Within HSE, monoclinic LuNbO<sub>4</sub> (P2/c) is found to have a theoretical minimum direct band gap of 5.224 eV.